crystal  space group  system  method  calculated band gap [eV]
PdFeOTe  P4/nmm  (101) surface, 3.5 Å film  PBEsol+DMFT  0.0